gas-phase dissociative ionization e⁻ + HfMe2 → HfMe⁺ + CH3 + 2 e⁻ by r2SCAN-D4//ωB97X-D3(BJ) (remark: not checked against measurements; the spin-orbit correction may lower a closed shell slightly too much) → thermochemical threshold energy at 0 K 9.31 eV
gas-phase negative ion formation via e⁻ + SiFCl<sub>2</sub>I → SiFClI⁻ + Cl by B2GP-PLYP-D3(BJ)//ωB97X-D3(BJ) (remark: not checked against measurements) → thermochemical threshold energy at 0 K 1.68 eV
gas-phase dissociative electron attachment e⁻ + ZnMe(hfac) → Zn(hfac)⁻ + CH3, hfac: hexafluoroacetylacetonato by ωB97M-V//ωB97X-D3(BJ) (remark: not checked against measurements) → thermochemical threshold energy at 0 K 0.79 eV
gas-phase dissociative electron attachment e⁻ + BMe2(NHMe) → BMe(NHMe)⁻ + CH3 by r2SCAN-D4//ωB97X-D3(BJ) (remark: not checked against measurements) → thermochemical threshold energy at 0 K 4.11 eV
the gas-phase dissociative electron attachment e⁻ + PCl2(OEt) → PCl2 + OEt⁻ by r2SCAN-D4//ωB97X-D3(BJ) (remark: not checked against measurements) → thermochemical threshold energy at 0 K 1.95 eV
dissociative ionization of gaseous InCl<sub>2</sub>(OH) to InCl<sub>2</sub>⁺ + OH + 2e⁻ by electron impact by ωB97M-V//ωB97X-D3(BJ) (remark: not checked against measurements) → thermochemical threshold energy at 0 K 11.57 eV
the gas-phase dissociative electron attachment e⁻ + GeH(OH)3 → Ge(OH)3⁻ + H by B2GP-PLYP-D3(BJ)//ωB97X-D3(BJ) (remark: not checked against measurements) → thermochemical threshold energy at 0 K 1.00 eV
gas-phase negative ion formation via e⁻ + Zn(SiCl<sub>3</sub>)Cl → Zn(SiCl<sub>3</sub>)⁻ + Cl by r2SCAN-D4//ωB97X-D3(BJ) (remark: not checked against measurements) → thermochemical threshold energy at 0 K 2.23 eV